DFT results

| crystal | space group | theory | result |
|---|---|---|---|
| ScSbO4 | No. 109 | r2SCAN meta-GGA | closest Sb–O contact distance 1.94 angstrom; closest Sc–O contact distance 2.04 angstrom |
| Rb3OsO5 | Cmcm | r2SCAN shifted to the HSE06 gap | RI (long-wavelength limit) 1.92; high-frequency dielectric constant ε∞ 3.69; RI at 589 nm 1.96; long-wavelength birefringence 0.220; optical birefringence at 589 nm 0.386; direct absorption onset at α = 1 μm⁻¹ 1.55 eV |
| Rb2KNpS4 | No. 10 | r2SCAN+rVV10 shifted to the HSE06 gap | RI (long-wavelength limit) 2.24; high-frequency dielectric constant ε∞ 5.00; RI at 589 nm 3.49; long-wavelength birefringence 0.320; optical birefringence at 589 nm 2.615; direct absorption onset at α = 1 μm⁻¹ 2.03 eV |
| NaCdInCl6 | No. 163 | HSE06 hybrid DFT | calculated energy band gap 4.91 eV |
| La4MnZn | No. 12 | r2SCAN meta-GGA | Zn 3d orbital occupancy per atom 9.9; occupied Zn 3d band centre relative to EF -7.12 eV |
| RbKCuCl4 | No. 11 | r2SCAN+rVV10 | electron effective mass 10.00 m_0 |
| MgHf4In5 | No. 123 | r2SCAN meta-GGA | zz component of the Mg electric-field-gradient tensor in its principal axis system 0.02 ×10²¹ V/m² |
| K6CuSi2O8 | No. 2 | r2SCAN meta-GGA | bandgap pressure coefficient αP 2.9 meV/GPa; calculated dE_g/d ln V -0.12 eV; calculated aV (lowest direct gap) -0.18 eV; log-log slope of magnetic moment versus volume 0.06; bulk modulus 40.3 GPa |
| CsLaTiO4 | No. 11 | r2SCAN shifted to the HSE06 gap | n (E ∥ b, λ = 589 nm) 1.79; refractive index n for 589 nm light polarised almost normal to the a–b plane 1.81; refractive index at 589 nm in a direction 5° from the a axis 1.90 |
| ordered YAgSe1.5S0.5 | No. 8 | r2SCAN meta-GGA | C44 30.2 GPa; C55 29.1 GPa; C66 24.2 GPa; C15 -0.7 GPa; C25 -1.2 GPa; C35 -0.8 GPa |
| Tl3La3HfS8 | No. 166 | HSE06 hybrid DFT | calculated energy band gap 1.93 eV |
| Zr2Co3Ge | P63/mmc | r2SCAN meta-GGA | closest Co–Ge contact distance 2.44 angstrom; closest Zr–Co contact distance 2.79 angstrom |
| Bi4Cu4S9 | No. 62 | r2SCAN shifted to the HSE06 gap | calculated offset of the absorption onset above the band gap 0.22 eV; direct absorption onset at α = 10 μm⁻¹ 2.09 eV; α at 589 nm (direct transitions only) 11 per μm; theoretical maximum power conversion efficiency of a 0.5 μm thick solar cell from direct absorption 24.9 % |
| La8CuZn2 | No. 12 | r2SCAN meta-GGA | plasma frequency ωp 2.28 eV; square root of the mean-square Fermi velocity 2.53 ×10⁵ m/s; figure of merit ρ0λ 26.0 ×10⁻¹⁶ Ω m²; smallest principal plasma frequency 1.85 eV; largest principal value of ωp 2.65 eV; best-axis ρλ 19.2 ×10⁻¹⁶ Ω m² |
| KMoO2(AsO4) | No. 62 | r2SCAN shifted to the HSE06 gap | RI (long-wavelength limit) 1.92; high-frequency dielectric constant ε∞ 3.70; RI at 589 nm 1.97; long-wavelength birefringence 0.121; optical birefringence at 589 nm 0.127; constringence 27 |
| Rb3AgCu2F9 | No. 164 | r2SCAN meta-GGA | E_f -2.28 eV/atom |